Task: estimate the DFT (r2SCAN) result for a substitutional cobalt atom in Si-I (net magnetization 1 μB (q = 0), 2 μB (q = -1)) (remark: may be a broken-symmetry spin state; the carrier changes its orbital on the way; such barriers missed their lab check, and real ones can be far lower).
Answer: Eb (Marcus), electron capture, q = 0 0.11 eV

Q: What does DFT (r2SCAN) give for titanium in an interstitial position in beta-Si3N4 (net magnetization 3 μB (q = +1), 2 μB (q = 0)) (remark: one charge is never the lowest (negative U); the carrier changes its orbital on the way; such barriers missed their lab check, and real ones can be far lower)?
A: The Eb (Marcus), electron capture, q = +1 is 0.01 eV.

Task: estimate the DFT (r2SCAN) result for iron replacing hafnium in monoclinic HfO2 [P2_1/c, no. 14] (net magnetization 4 μB (q = 0), 5 μB (q = -1)) (remark: the spin is unsure; from an extrapolated curve; such barriers missed their lab check, and real ones can be far lower).
Answer: Eb (Marcus), electron capture, q = 0 2.37 eV

Task: estimate the DFT (r2SCAN) result for gallium on the nitrogen site in α-GaN (net magnetization 3 μB (q = +1), 2 μB (q = 0)) (remark: such barriers missed their lab check, and real ones can be far lower).
Answer: Eb (Marcus), electron capture, q = +1 0.03 eV, hole capture barrier Eb (classical, CCD, initial charge state q = 0) 0.64 eV and Marcus barrier height for hole trapping at the defect with charge 0 0.52 eV

Q: What does DD-r²SCAN give for Cu on Si's site in α-quartz SiO2 [P3221] (net spin 3 μB at charge 0 and 2 μB at charge -1) (remark: the carrier changes its orbital on the way; a real capture probably passes through an excited state; such barriers missed their lab check, and real ones can be far lower)?
A: The Marcus barrier height for hole trapping at the defect with charge -1 is 0.50 eV.

Task: estimate the hybrid DFT (HSE06) result for iron in an interstitial position in 4H-SiC [P6_3mc, no. 186] (total magnetization (μB): 0 for q = +2, 1 for q = +1, metastable minimum for q = +1) (remark: a lower electronic state was found; such barriers missed their lab check, and real ones can be far lower).
Answer: Eb (Marcus), electron capture, q = +2 1.39 eV, hole capture barrier Eb (classical, CCD, initial charge state q = +1) 0.36 eV and Marcus barrier height for hole trapping at the defect with charge +1 0.38 eV